Computed values

FeGa<sub>2</sub> (P4/mmm, No. 123), on the lattice of FeSi2 by PBE -> calculated band gap E<sub>g</sub> 0.0 eV
ordered TaWSe<sub>2.5</sub>Te<sub>1.5</sub> (P3m1, No. 156), -2.25% biaxial strain in the (0001) plane by PBEsol -> calculated band gap E<sub>g</sub> 0.0 eV